Calculated properties

SiO2 (amorphous, dried, strained and exposed Si, free OH: 1.4/nm²), C atom (bonded to 2 C and S) of intact adsorbed PhSH, surface concentration Γ = 0.69 nm⁻² by r²SCAN ΔSCF on r²SCAN+rVV10 geometries (remark: not checked against measurements; one small patch, and a learned potential made the glass; the surface is metastable, as it has a lower form) → core-level C 1s binding-energy shift (relative to C bonded to 2 C and S in gaseous PhSH) 0.59 eV, initial-state part of the C 1s shift (relative to C bonded to 2 C and S in gaseous PhSH) 1.35 eV, final-state (screening) part of the C 1s shift (relative to C bonded to 2 C and S in gaseous PhSH) -0.76 eV
(2×2)-O_hcp/Ru(0001) at θ_O = 0.25, C atom (bonded to 2 H, N and C; one of 2 alike) of intact adsorbed SiMe3(NEt2), surface concentration Γ = 0.99 nm⁻² by RPBE ΔSCF on r²SCAN+rVV10 geometries (remark: not checked against measurements) → core-level C 1s binding-energy shift (relative to C bonded to 2 H, N and C in gaseous SiMe3(NEt2), after adding the adsorbate-free surface's work function) -0.69 eV
hydroxylated monoclinic ZrO2(-111), with 4.5 bridging OH per nm², C atom (in C2H7NOZr; bonded to 3 H and N; one of 2 alike) of the adsorbed product of the step (O)2Zr(NMe2)2* + H2O → (O)2Zr(NMe2)(OH)* + HNMe2 (earlier: Zr(NMe2)4 binds at O-H and loses NMe2 as HNMe2, then the grafted group loses NMe2 as HNMe2 to another O-H), coverage 0.75 per nm² by PBEsol ΔSCF on r²SCAN+rVV10 geometries (remark: not checked against measurements; the product may have lower forms) → core-level C 1s binding-energy shift (relative to C bonded to 3 H and N in gaseous Zr(NMe2)4) -1.27 eV
Co(0001) (clean surface), C atom (bonded to 2 H, C and S) of intact adsorbed EtSH, surface concentration Γ = 1.19 nm⁻² by RPBE ΔSCF on r²SCAN+rVV10 geometries (remark: not checked against measurements; at best metastable, as a reacted form is lower) → core-level C 1s binding-energy shift (relative to C bonded to 2 H, C and S in gaseous EtSH, after adding the adsorbate-free surface's work function) -1.60 eV
pristine NiSi(010) in the Pnma setting with b as the smallest lattice parameter, C atom (in C2F3O; bonded to O and C, and to Si and Ni of the surface) of reacted CF3COOH (split into OH (on Si) and C2F3O (on Ni and Si)), surface concentration Γ = 0.89 nm⁻² by r²SCAN ΔSCF on r²SCAN+rVV10 geometries (remark: not checked against measurements; the thin slab distorts; the surface is metastable, as it has a lower form; other products may be lower) → core-level C 1s binding-energy shift (relative to C bonded to 2 O and C in gaseous CF3COOH, after adding the adsorbate-free surface's work function) -7.27 eV, initial-state part of the C 1s shift (relative to C bonded to 2 O and C in gaseous CF3COOH, after adding the adsorbate-free surface's work function) -2.55 eV, final-state (screening) part of the C 1s shift (relative to C bonded to 2 O and C in gaseous CF3COOH, after adding the adsorbate-free surface's work function) -4.72 eV
clean m-HfO2(-111), C atom (in C2H6N; bonded to 3 H and N; one of 2 alike) of the adsorbed product of the step HfCp(NMe2)3 → Hf(C5H5)(NMe2)2* + NMe2*, surface concentration Γ = 0.76 nm⁻² by PBEsol ΔSCF on r²SCAN+rVV10 geometries (remark: not checked against measurements; the product may have lower forms) → core-level C 1s binding-energy shift (relative to C bonded to 3 H and N in gaseous HfCp(NMe2)3) -0.78 eV
β-Si3N4(0001) with 6.0 NH2 and 6.0 NH per nm², C atom (in C4H15HfN4; bonded to 3 H and N; one of 4 alike) of the adsorbed product of the step N-Hf(NMe2)3* + N2H4 → N-Hf(NMe2)2(NHNH2)* + HNMe2 (earlier: Hf(NMe2)4 binds at N-H and loses NMe2 as HNMe2), coverage 0.67 per nm² by HSE06 ΔSCF on r²SCAN+rVV10 geometries (remark: not checked against measurements; the product may have lower forms) → core-level C 1s binding-energy shift (relative to C bonded to 3 H and N in gaseous Hf(NMe2)4) -1.78 eV
hydroxylated α-Al2O3(0001) slab carrying 15.3 bridging OH groups per square nanometer of surface, C atom (in C4H10AlO; bonded to 3 H and Al) of the adsorbed product of the step O-H* + AlMe2(OiPr) → O-AlMe(OiPr)* + CH4, surface concentration Γ = 0.73 nm⁻² by PBEsol ΔSCF on r²SCAN+rVV10 geometries (remark: not checked against measurements; the product may have lower forms) → core-level C 1s binding-energy shift (relative to C bonded to 3 H and Al in gaseous AlMe2(OiPr)) -2.10 eV
4H-SiC (P63mc), B on Si's site next to F on C's site, 4H polytype, charge +2, on the Si site with 4 C at 1.88 to 1.89 Å and the C site with 4 Si at 1.88 to 1.90 Å, atom: C with 1 B at 1.63 Å and 3 Si at 1.91 to 1.92 Å, 1.6 Å from the defect by r²SCAN ΔSCF (remark: such values missed their lab check) → core-level C 1s binding-energy shift (relative to the same site in the perfect crystal) 0.86 eV, core-level C 1s binding-energy shift (relative to the mean over C's sites in the perfect crystal) 0.84 eV, initial-state part of the C 1s shift (relative to the same site in the perfect crystal) 0.89 eV, final-state (screening) part of the C 1s shift (relative to the same site in the perfect crystal) -0.03 eV
Ir(111) (clean surface), C atom (bonded to 2 H and 2 C; one of 2 alike) of intact adsorbed (1,3-cyclohexadiene)(methylcyclopentadienyl)iridium, surface concentration Γ = 0.98 nm⁻² by PBEsol ΔSCF on r²SCAN+rVV10 geometries (remark: not checked against measurements; partly dissociated, with a bond stretched by over 18%; the hole is probably overscreened in this small cell; a charge-transfer final state, so the main line may lie higher) → core-level C 1s binding-energy shift (relative to C bonded to 2 H and 2 C in gaseous Ir(MeCp)(chd), after adding the adsorbate-free surface's work function) 1.16 eV
bare amorphous InGaZnO4, C atom (bonded to 3 H and C; one of 2 alike) of intact adsorbed Ru(EtCp)2, coverage 0.86 per nm² by PBEsol ΔSCF on r²SCAN+rVV10 geometries (remark: not checked against measurements; one small patch, and a learned potential made the glass; a bond of the surface opens) → core-level C 1s binding-energy shift (relative to C bonded to 3 H and C in gaseous Ru(EtCp)2) 0.61 eV
model 4 of SiO2 on polar 4H-SiC surfaces, C atom (bonded to 4 Si at 1.83 to 1.91 Å; 2.7 Å from the defect's centre; 1.4 Å into the 4H-SiC from the interface at the Si face (0001) of 4H-SiC) at a C dangling bond (backed by three Si, a C adatom on the hollow site) (charge -1; 0.4 Å into the amorphous SiO2 from the interface at the Si face (0001) of 4H-SiC) in a stack by HSE06 ΔSCF (remark: atoms' shifts narrowly missed their lab check; one small model of the interface) → core-level C 1s binding-energy shift (relative to the same atom without the defect) -0.73 eV
Si(100)-(2×1):H,OH with one of each on every dimer and all OH along the same edge of the row, C atom (in C3H9Si; bonded to 3 H and Si; one of 3 alike) of the adsorbed product of the step O-H* + SiMe3(NMe2) → O-SiMe3* + HNMe2, surface concentration Γ = 0.85 nm⁻² by PBEsol ΔSCF on r²SCAN+rVV10 geometries (remark: not checked against measurements; the product may have lower forms) → core-level C 1s binding-energy shift (relative to C bonded to 3 H and Si in gaseous SiMe3(NMe2)) -1.15 eV
clean Si-Co-Si trilayer-terminated CoSi2(111), C atom (bonded to 3 C and N) of intact adsorbed tBuNH2, surface concentration Γ = 0.91 nm⁻² by PBEsol ΔSCF on r²SCAN+rVV10 geometries (remark: not checked against measurements) → core-level C 1s binding-energy shift (relative to C bonded to N and 3 C in gaseous tBuNH2, after adding the adsorbate-free surface's work function) 0.25 eV
hydroxylated wurtzite ZnO(0001), with 5.6 bridging OH per nm², C atom (in C4H10Ga; bonded to 3 H and C; one of 2 alike) of the adsorbed product of the step O-H* + GaEt3 → O-GaEt2* + C2H6, coverage 0.92 per nm² by r²SCAN ΔSCF on r²SCAN+rVV10 geometries (remark: not checked against measurements; the slab has an unscreened polarization field; the product may have lower forms) → core-level C 1s binding-energy shift (relative to C bonded to 3 H and C in gaseous GaEt3) -2.27 eV, initial-state part of the C 1s shift (relative to C bonded to 3 H and C in gaseous GaEt3) -0.98 eV, final-state (screening) part of the C 1s shift (relative to C bonded to 3 H and C in gaseous GaEt3) -1.29 eV
Mo(110) (clean surface), C atom (bonded to 3 H and C) of intact adsorbed acetic acid, surface concentration Γ = 0.89 nm⁻² by RPBE ΔSCF on r²SCAN+rVV10 geometries (remark: not checked against measurements) → core-level C 1s binding-energy shift (relative to C bonded to 3 H and C in gaseous AcOH, after adding the adsorbate-free surface's work function) -1.91 eV
bare RuAl(110) surface, C atom (bonded to 3 H and C) of intact adsorbed acetic acid, surface concentration Γ = 1.00 nm⁻² by RPBE ΔSCF on r²SCAN+rVV10 geometries (remark: not checked against measurements) → core-level C 1s binding-energy shift (relative to C bonded to 3 H and C in gaseous AcOH, after adding the adsorbate-free surface's work function) -1.82 eV
(001)-oriented anatase TiO2 after surface hydroxylation (4.7 × 10¹⁴ terminal OH groups/cm²), C atom (in C6H19N2Si, which has no bond to the surface; bonded to 3 H and Si; C-Si 1.85 Å) of reacted SiMe2(NMe2)2 (turned into C6H19N2Si (with H from the slab, with no bond to the surface)), surface concentration Γ = 0.78 nm⁻² by HSE06 ΔSCF on r²SCAN+rVV10 geometries (remark: not checked against measurements; the real surface's full reconstruction is left out; other products may be lower) → core-level C 1s binding-energy shift (relative to C bonded to 3 H and Si in gaseous SiMe2(NMe2)2) 0.92 eV
AlN(0001) with a 3:4 ratio of adsorbed F to top-layer Al, C atom (in C2H6Al; bonded to 3 H and Al, and to Al of the surface) of reacted AlMe2Cl (split into C2H6Al (on Al and F) and Cl (on Al)), surface concentration Γ = 1.00 nm⁻² by HSE06 ΔSCF on r²SCAN+rVV10 geometries (remark: not checked against measurements; the slab has an unscreened polarization field; other products may be lower) → core-level C 1s binding-energy shift (relative to C bonded to 3 H and Al in gaseous AlMe2Cl) 0.54 eV
distorted cubic TaN(100) without adsorbates, C atom (in C5H7O; bonded to 2 C, and to Ta of the surface) of reacted acetylacetone (enol) (split into C5H7O (on Ta) and OH (on Ta)), surface concentration Γ = 0.65 nm⁻² by r²SCAN ΔSCF on r²SCAN+rVV10 geometries (remark: not checked against measurements; the thin slab distorts; the surface is metastable, as it has a lower form; the slab is probably too thin, so it may be 0.4 eV off; other products may be lower) → core-level C 1s binding-energy shift (relative to C bonded to O and 2 C in gaseous Hacac, 1.31, 1.38 and 1.49 Å from its heavy neighbours, after adding the adsorbate-free surface's work function) -6.89 eV, initial-state part of the C 1s shift (relative to C bonded to O and 2 C in gaseous Hacac, 1.31, 1.38 and 1.49 Å from its heavy neighbours, after adding the adsorbate-free surface's work function) -2.76 eV, final-state (screening) part of the C 1s shift (relative to C bonded to O and 2 C in gaseous Hacac, 1.31, 1.38 and 1.49 Å from its heavy neighbours, after adding the adsorbate-free surface's work function) -4.13 eV
hydroxylated bixbyite Y2O3(111) surface with 3.1 bridging OH groups per nm², C atom (in C6H6N; bonded to N and 2 C, and to Y of the surface) of the adsorbed product of the step OH* + aniline → NHPh* + H2O, surface concentration Γ = 0.52 nm⁻² by HSE06 ΔSCF on r²SCAN+rVV10 geometries (remark: not checked against measurements; the product may have lower forms) → core-level C 1s binding-energy shift (relative to C bonded to N and 2 C in gaseous aniline) -1.35 eV